At the LDA (SIESTA, on a learned potential's structure, single-ζ) level, a (101̄5) GB in ruthenium missing its loosely packed atom shows a resistance-area product of 0.7319 fΩ m².
According to LDA (SIESTA, unrelaxed, basis: double-ζ polarised), a Σ5(210) grain boundary in Mo with S in hole 1 has a resistance-area product of 0.9132 fΩ m².
At the LDA (CP2K, unrelaxed, minimal basis) level, the Ru grain boundary on (101̄3) with interstitial hole 1 occupied by S shows a resistance-area product of 0.3228 fΩ m².
At the r²SCAN (CP2K, on a learned potential's structure) level, the Σ3(111) GB in Cu with a vacancy at the large-volume site and S substituting for Cu at the small-volume site, in a 3× supercell shows a resistance-area product of 0.9831 fΩ m².
According to r²SCAN (CP2K, on a learned potential's structure), a Σ3(111) grain boundary in Cu has a resistance-area product of 0.02614 fΩ m².
According to LDA (SIESTA, on a learned potential's structure, basis: double-ζ polarised, mesh ang: 28, transmission mesh ang: 130), the Ru (101̄1) GB with O_i (site 2) + O_i (site 3) + O_Ru (tight site) in a 4× supercell has a resistance-area product of 0.614 fΩ m².
At the r²SCAN (CP2K, on a learned potential's structure) level, the C-doped Cu Σ11(113) grain boundary (interstitial site 1, 4-fold cell) shows a resistance-area product of 0.3516 fΩ m².
At the LDA (SIESTA, unrelaxed, minimal basis) level, a Σ3(112) grain boundary in Mo with its tight atom taken out, in a 2-fold cell shows a resistance-area product of 0.5796 fΩ m².